Compound  Symmetry  Method  Elastic shear modulus [GPa]  Young's modulus [GPa]  measured
orthorhombic Fe3O2(BO3)  Pbam  r²SCAN+U  62.5  167  -
rhombohedral Ti5Ga2C3  R-3m  DFT-r2SCAN  129  306  -
rhombohedral Na3Au3Bi2  R-3m  r²SCAN+rVV10  16  42  -
L12 LuPt3  -  DFT-r2SCAN  86  226  -
tetragonal NdCdIn2  P4/mmm  DFT-r2SCAN  40  98  -
rhombohedral CdAlSbTe  R3m  DFT-r2SCAN  22  58  -
tetragonal TiTa8  I4/mmm  DFT-r2SCAN  49  136  -
wurtz-stannite Cu2MgSiSe4  -  r²SCAN+rVV10  25  67  -
monoclinic La5Ti2O12  C2/m  DFT-r2SCAN  51  136  -
triclinic Co13Ir2  P-1  DFT-r2SCAN  107  274  -
tetragonal MnGaGe  P4/nmm  DFT-r2SCAN  43  108  -
rhombohedral HgInPSe  R3m  DFT-r2SCAN  23  62  -
tetragonal Fe3Al4  I4/mmm  DFT-r2SCAN  93  228  -
orthorhombic MgW2O6  Pmn21  r²SCAN+U  82  206  -
rhombohedral Na3PdIn3O8  R-3m  DFT-r2SCAN  56  141  -
cubic AgAl5S8  F-43m  DFT-r2SCAN  36  96.6  -
tetragonal MgGaAlS4  I-4  DFT-r2SCAN  24  61  -
Ni6Ge2B  P-62m  DFT-r2SCAN  76  202  -
tetragonal ThMgC  P4/nmm  DFT-r2SCAN  58  141  -
NaNb6Se8  P-3  DFT-r2SCAN  51  127  -
α-trisilicon tetranitride  P31c  DFT-r2SCAN  145  362  Young's modulus 310 GPa (α, ceramic); Si3N4 (β, P63/m): shear modulus 123 GPa
hexagonal La2IrGe3  P6/mmm  DFT-r2SCAN  54  135  -
HfZr3Se6  C2/m  r²SCAN+rVV10  44  111  -
rhombohedral GeP2S6  R3  r²SCAN+rVV10  19  47  -
rhombohedral Ti3Co4Cu  R-3m  DFT-PBEsol  35  101  -
rhombohedral Ti3Ir3Al2  R3m  DFT-PBEsol  104  268  -
CuGe2As3  Cc  DFT-r2SCAN  43  107  -
β-Y5Mg24  -  DFT-PBEsol  22  55  -
tetragonal Cr4Al3  I4/mmm  DFT-r2SCAN  63  157  -
rhombohedral Sr2PdGa  R3m  r²SCAN+rVV10  7  18  -
orthorhombic MgZn2S3  Cmc21  r²SCAN+rVV10  28  75  -
tetragonal MgZn2P2  P-4m2  DFT-r2SCAN  34  87  -